## VZn3Ga3 (space group R-3m, rhombohedral), neutral vacancy on the vanadium sublattice (v_{V}), vs. pure elements, 28 atoms/cell
DFT (LDA) results
remark: doubtful: it includes the strain energy of another functional's geometry
defect formation enthalpy ΔH_f: 2.42 eV

## Y3Pd3Ag2 (space group P63/mcm, hexagonal), neutral vacancy on the silver sublattice (V_{Ag}), vs. pure elements, 32 atoms/cell
hybrid DFT (HSE06) results
remark: doubtful: it includes the strain energy of another functional's geometry
defect formation enthalpy ΔH_f: 1.14 eV

## ordered W0.4Mo0.6S1.2Se0.8 (space group Cm, monoclinic), neutral vacancy on the molybdenum sublattice (V_{Mo}) (site 1 of 3), vs. pure elements, 30 atoms/cell
DFT-PBEsol results
remark: doubtful: it includes the strain energy of another functional's geometry
defect formation enthalpy ΔH_f: 6.26 eV

## MgLaSb2 (space group P4/nmm, tetragonal), neutral vacancy on the antimony sublattice (V_{Sb}) (4-fold site), vs. pure elements, 32 atoms/cell
DFT-PBEsol results
defect formation enthalpy ΔH_f: 2.66 eV

## La3Rh7Au2 (space group C2/m, monoclinic), neutral lanthanum-on-rhodium antisite defect (La_{Rh}) (6-fold site), vs. pure elements, 36 atoms/cell
hybrid DFT (HSE06) results
remark: doubtful: it includes the strain energy of another functional's geometry
defect formation enthalpy ΔH_f: 1.36 eV

## SnGeSe2 (space group Cm), neutral Se interstitial, 48-atom cell, from the pure elements
optB88-vdW results
remark: doubtful: it includes the strain energy of another functional's geometry
defect formation enthalpy ΔH_f: 2.59 eV

## Ga7P3AsSb3 (space group Cm, monoclinic), neutral vacancy on the gallium sublattice (V_{Ga}) (site 7 of 7), vs. pure elements, 42 atoms/cell
DFT (r2SCAN) results
defect formation enthalpy ΔH_f: 2.68 eV

## CrPd6Sn (space group P4/mmm, tetragonal), neutral vacancy on the tin sublattice (V_{Sn}), vs. pure elements, 32 atoms/cell
DFT (r2SCAN) results
defect formation enthalpy ΔH_f: 3.11 eV

## Pb7Bi4Se13 (space group P-1, triclinic), neutral vacancy on the selenium sublattice (V_{Se}) (site 7 of 7), vs. pure elements, 48 atoms/cell
DFT-PBEsol results
defect formation enthalpy ΔH_f: 1.73 eV

## YScPd (space group P31m, trigonal), neutral scandium-on-yttrium antisite defect (Sc_{Y}), vs. pure elements, 27 atoms/cell
DFT-PBEsol results
defect formation enthalpy ΔH_f: 0.16 eV

## Mg2LaZn4 (space group I4/mmm, tetragonal), neutral vacancy on the magnesium sublattice (V_{Mg}), vs. pure elements, 28 atoms/cell
DFT (r2SCAN) results
defect formation enthalpy ΔH_f: 0.64 eV

## ScNbPd14 (space group P4/mmm, tetragonal), neutral vacancy on the palladium sublattice (V_{Pd}) (site 4 of 5), vs. pure elements, 32 atoms/cell
DFT (r2SCAN) results
defect formation enthalpy ΔH_f: 1.50 eV